First-principles data

| formula | space group | system | theory | remark | result |
|---|---|---|---|---|---|
| cubic Mn2 Si1 Ta1 | Fm-3m | (110) slab, thickness t = 8.2 Å | HISS | doubtful | work function 4.60 eV |
| tetragonal Co2 Cu1 Nb2 | P4/mbm | - | PET-OMat-S (machine-learned potential) | - | mean atomic volume 14.2 A^3/atom |
| Cs3Cl2Br | P-3m1 | - | rMGGAC | - | computed Eg (direct) 5.834 eV |
| cubic Al1 Rh1 Ru1 Si1 | F-43m | - | HSE12s | - | computed band gap 0.00 eV |
| orthorhombic Ag3 Co5 | Imm2 | (100) slab, thickness t = 6.6 Å | optPBE-vdW | - | DOS within ~0.2 eV of EF 1.147 states/eV per atom; spin polarisation in the vicinity of the Fermi level -69.04 %; largest local spin magnetic moment μ_spin 1.849 μ_B |
| monoclinic S6 Ta1 Zr2 | C2/m | - | rVV10 | without LO-TO splitting | ω_max(Γ) 336 cm-1 |
| monoclinic Ag2 Al7 Y3 | C2/m | Ga incorporated on the Al sublattice (Ga(Al)) (6-fold site), 1/21 substitution | HSE06 | doubtful: it includes the strain energy of another functional's geometry | substitution energy E_sub -0.05 eV |
| Ba3Sr | Cmcm | (001) surface, 10.3 Å film | HSE12s | doubtful: it includes the strain energy of another functional's geometry | surface energy γ 0.31 J/m^2 |
| tetragonal Mo1 Pt4 Rh4 | I4/mmm | (100) slab, thickness t = 4.1 Å | MS-B86bl | - | work function 5.10 eV |
| InGa3PAs3 | P1 | Sb substituting for As (next to 2 Ga and 2 In), 1 in 12 | HSE06 | doubtful: it includes the strain energy of another functional's geometry | substitution energy E_sub 0.81 eV |
| tetragonal Ag2 Mn1 Pd9 | P4/mmm | Fe incorporated on the Pd sublattice (Fe(Pd)) (site 1 of 4), 1/18 substitution | r2SCAN | - | substitution energy E_sub 0.06 eV |
| tetragonal ordered Pd2ZnSn0.5Ge0.5 | P4/mmm | neutral vacancy on the Zn sublattice (V(Zn)) (8-fold site), 32-atom supercell, elemental reference states | HSE06 | doubtful: it includes the strain energy of another functional's geometry | formation enthalpy 0.81 eV |